Calculated properties

Formula & System & Functional & Remark & E$_a$(from adsorbed state, 250 °C) in the Arrhenius rate law [eV] & Base-10 logarithm of the unimolecular rate constant from the adsorbed state in s⁻¹ at 250 °C & log10 k$_r$ (reverse reaction, k$_r$ in s⁻¹) at 250 °C & log10 of the reactive sticking probability at 250 °C \\
\hline
amorphous HfO$_2$ with 6.7×10¹⁴ OH/cm² & reaction O-H* + Hf(NMe2)4 → O-Hf(NMe2)3* + HNMe2 (Hf(NMe2)4 = tetrakis(dimethylamido)hafnium) at a full inhibitor layer of methoxytrimethylsilane (bound by SiMe3(OMe) + H* → SiC3H9* + CH4O; 2.5 per nm²), less one molecule per cell,, 1.19 nm² slab cell, gas phase at 10 Pa & transition-state theory on optB88-vdW//r²SCAN+rVV10 & not checked against measurements; from a constrained structure, not a true saddle; one patch of a glass that a learned potential made; with estimated vibrations & 0.15 & 8.5 & 10.5 & -0.1 \\